r²SCAN gives As6 Ir7 Sc4 [No. 229] a formation energy of -0.84 eV/atom.
r2SCAN+rVV10 gives Ba2OTe [I4/mcm] a formation energy of -2.31 eV/atom.